Simulation summary

GGA-PBEsol gives Mg2SiSe4 [Fd-3m] a heat of formation of -0.78 eV atom⁻¹. GGA-PBEsol predicts that ZnGePAs [Cc] has a heat of formation of -0.17 eV atom⁻¹. r2SCAN+SOC gives Cu1 Ir1 Ti4 [P4/mmm] a heat of formation of -0.44 eV atom⁻¹. PET-OMat-S (machine-learned potential) predicts that Al1 Co1 Fe4 [P4/mmm] has a heat of formation of -0.13 eV atom⁻¹.